{"compound": "titanium niobium nitride Ti2NbN3", "space_group": "I4/mmm", "system": "biaxial ε_∥ = +0.75%, (001) plane", "method": "LDA", "DOS near E_F (about ±0.2 eV) [states/eV per atom]": 0.422, "total energy per atom referenced to zero strain [meV/atom]": 2.467, "mean in-plane stress (negative in compression) [GPa]": 5.663}
{"compound": "ordered IrGe0.25Si0.75", "space_group": "Pm", "method": "revPBE", "theoretical energy gap [eV]": 0.00}
{"compound": "ruthenium germanide Ru3Ge", "space_group": "Pm-3m", "method": "BLYP", "remark": "doubtful", "net magnetic moment μ [μB/atom]": 0.20}
{"compound": "Co3S4", "space_group": "Fd-3m", "system": "+1.5% uniaxial strain along [001]", "measured": "unstrained Co3S4 (linnaeite, Fd-3m): density = 4.8 g/cm³", "method": "PBEsol", "density ρ [g/cm3]": 5.266, "avg. NN distance r_NN [angstrom]": 2.133, "smallest first-neighbour distance of cobalt [angstrom]": 2.096, "first-shell Co bond distance (max.) [angstrom]": 2.235, "⟨ε_⊥⟩ [%]": -0.499}